Computed values

r2SCAN+D3(BJ) predicts that As2SSe2 (R-3m, no. 166) (+2.4% [11-20] uniaxial strain, lateral dimensions fixed) has a mean electron mass of 0.15 electron masses. r2SCAN gives TiSrN2O8 (C2/c, no. 15) (remark: doubtful) a mean electron mass of 2.85 electron masses.